Computed values

Formula, Symmetry, System, Functional, Remark, Result
P on Si's site with added H near the interface of HfO2/SiO2 on Si0.75Ge0.25(001) strained to Si, -, "2.1 Å into the Si0.75Ge0.25 from interface 1, the upper (001) face of Si0.75Ge0.25 against SiO2", r²SCAN, one site in one model; includes a wider rearrangement of the stack; not checked against measurements, "passivation reaction energy relative to H2 molecules, with the Fermi level at Si0.75Ge0.25 midgap (negative if exothermic) -0.66 eV"
HfO2 in the polar orthorhombic Pca2_1 structure with Ca replacing 3.12% of the cations and O vacancies on 1.56% (compensating) and 3.12% (uncompensated) of the O sites, -, "stress-free, one quasi-random Hf31CaO61 cell, single domain, axis 1 the long one and 3 along the polarization as counted from fluorite", PBEsol, not checked against measurements, C44 84 GPa; C55 82 GPa; C66 117 GPa
4H-SiC, "P63mc, no. 186", "substitutional Cu impurity at the Si site (Cu_Si), 4H polytype, hexagonal (h) Si site, charge -2, 1 unpaired electron", HSE06 (partly with r2SCAN force constants) + T-matrix, "not checked against measurements; the defect's scattering is probably a little low; a charged defect's resonance can depend on the cell's size; leaves out scattering by the defect's spin or reorientation; rough, as its electronic state depends on the k-points", "ν_res, lowest resonant scattering frequency of phonons, sharp or broad, from phase shifts 4.5 THz"
Cs atom inserted into amorphous Si2N2O, -, "charge +1, mean over cells", r²SCAN, "not checked against measurements; a learned potential made the glass; the guest binds to a flaw of the glass in some cells; the glass settles at the lowest site, which raises the barrier; a lower path may be missing", barrier for 10 Å migration out of its deepest site 7.50 eV
(010)-oriented monoclinic HfO2 between two (001)-oriented TiN electrodes with O added at an areal density of 7.5 nm⁻², -, Ti atom (bonded to 5 N at 2.02 to 2.17 Å and 1 O at 2.15 Å; bonded to the added O; 4.4 Å into the electrode from the electrode's other outer plane) at O on N's site (4.4 Å into the electrode from the electrode's outer plane) in a stack, r2SCAN ΔSCF, atoms' shifts narrowly missed their lab check; one small model of the interface, Ti 2p CLS vs. the same atom with the defect absent 0.06 eV
"O vacancy with extra H and F, near the a-Al2O3/a-SiO2 interface", -, 1.2 Å into the amorphous Al2O3 from interface 1, HISS, one site in one model; a nearby site is lower; a lower state of another sort isn't counted; includes a wider rearrangement of the stack; a lower structure may be missing; not checked against measurements, "fixed-charge (q = +2) binding energy relative to free H and F atoms, positive if bound 8.50 eV; binding energy of H and F relative to the free atoms (positive = bound), Fermi energy at the VBM of amorphous Al2O3 8.50 eV; binding energy vs. free H + free F atoms (bound if > 0), Fermi energy at the centre of the a-Al2O3 gap 8.50 eV"
CH3N(CH3)CHCH2 on Al-terminated Ni2Al3(10-11), -, -, rev-vdW-DF2, this method missed its lab check on binding energies, Gibbs adsorption energy within the harmonic approximation at 200 °C and 10 Pa -0.74 eV; Gibbs adsorption energy within the harmonic approximation at 300 °C and 10 Pa -0.44 eV; Gibbs adsorption energy within the harmonic approximation at 400 °C and 10 Pa -0.13 eV
pristine Ni(111), -, "ordered monolayer of the carboxylic acid C5H10O2 (R-COOH → RCOO* + ½ H2, R = butyl)", optB88-vdW on rev-vdW-DF2 geometries, this kind of calculation missed its lab check, "energetically most favorable coverage on a per-molecule basis (out of 3.85, 4.81 and 5.5) 4.81 molecules/nm²"
initially clean GaAs(110) after adsorption of 13.3 O atoms per nm², -, "reaction H2O(g) → O(surface) + H2(g), 1.35 nm² cell", rev-vdW-DF2//r2SCAN+rVV10, "r2SCAN+rVV10 missed its lab check on metals; a rebuilt layer, which a real surface needn't reach", average ΔE of reaction over the coverage range from zero to the present coverage -0.03 eV
wurtzite ZnO, "P63mc, no. 186", "substitutional Ag impurity at the Zn site complexed with a substitutional Al impurity at the Zn site (Ag_Zn–Al_Zn), charge +1, spin 1/2, about C1 symmetry, nucleus: Ag with 4 O at 2.10 to 2.40 Å, part of the defect and with the most spin", DD-PBE0 on HSE06 geometries, -, Voronoi spin population of the atom 0.418 electrons
bare bixbyite Y2O3(111), -, "reaction Y(SCH3)* + CH3SH(g) → Y(SCH3)2* + H* (on O) at a top Y atom (originally bonded to 5 O), 1.94 nm² cell", rev-vdW-DF2//r2SCAN+rVV10, not checked against measurements; a state may be metastable, reaction energy of the ligand uptake step -1.02 eV
surface reaction Co(CO)4(a) → Co(CO)3(a) + CO(a) on Si-terminated CoSi2(111) with H preadsorbed at 8.1 atoms nm⁻², -, 1.12 nm² cell, rev-vdW-DF2, this method missed its lab check on clean surfaces' barriers; the layer has a lower arrangement that the search missed, Ea from the adsorbed reactant 0.54 eV; transition-state energy relative to the gas-phase reactant -1.37 eV